Hf4ZrS9Te (P3m1) was studied in r²SCAN+D3(BJ) (remark: without LO-TO splitting), where its top optical phonon equals 351 cm-1.
Rh3Cu2In (P4/mmm) was studied in PET-OMat-S (machine-learned potential) (remark: without LO-TO splitting), where its top optical phonon equals 222 cm-1.
ZnSnAs2 (P-4m2) (on the lattice of ZnSnP2) was studied in DFT-r2SCAN (remark: without LO-TO splitting), where its top optical phonon equals 281 cm-1.
Within DFT-PBEsol, Al2In2N3As (Cmm2) (at 4.5 GPa) (remark: without LO-TO splitting) is found to have a top optical phonon of 634 cm-1.